[CCSD(T)//PBE0-D3(BJ)] gas-phase reaction Al(tBu)Cl2 → AlCl2 + tBu (remark: not checked against measurements): ΔH_diss(298 K) of the bond = 298.5 kJ mol⁻¹
[CCSD(T)//PBE0-D3(BJ)] gas-phase reaction MoCl4(NH2) → MoCl4 + NH2 (remark: not checked against measurements): ΔH_diss(298 K) of the bond = 218.5 kJ mol⁻¹
[ωB97M(2)//PBE0-D3(BJ)] the gas-phase reaction TeH(NEt2) → TeH + NEt2 (remark: not checked against measurements; spin-orbit coupling is treated only roughly): ΔH_diss(298 K) of the bond = 171.0 kJ mol⁻¹
[PBE0-D3(BJ)] the gas-phase reaction InCl2(OEt) → InCl2 + OEt (remark: not checked against measurements): ΔH_diss(298 K) of the bond = 262.3 kJ mol⁻¹, reaction entropy at a temperature of 298 K and a pressure of 1 bar = 180 J/(mol K)
[CCSD(T)//PBE0-D3(BJ)] the gas-phase reaction Mg(OH)2 → Mg(OH) + OH (remark: not checked against measurements): ΔH_diss(298 K) of the bond = 454.4 kJ mol⁻¹
[r2SCAN-D4//PBE0-D3(BJ)] gas-phase reaction BMe2(CF3) → BMe(CF3) + Me (remark: not checked against measurements): ΔH_diss(298 K) of the bond = 421.0 kJ mol⁻¹
[r2SCAN-D4//PBE0-D3(BJ)] gas-phase reaction SiCl3(NEt2) → SiCl3 + NEt2 (remark: not checked against measurements): ΔH_diss(298 K) of the bond = 365.9 kJ mol⁻¹
[PBE0-D3(BJ)] gas-phase reaction WCl5(thf) → WCl5 + THF, thf: tetrahydrofuran (remark: this method missed its lab check; spin-orbit coupling is treated only roughly): ΔH_diss(298 K) of the bond = 92.9 kJ mol⁻¹, reaction entropy at a temperature of 298 K and a pressure of 1 bar = 178 J/(mol K)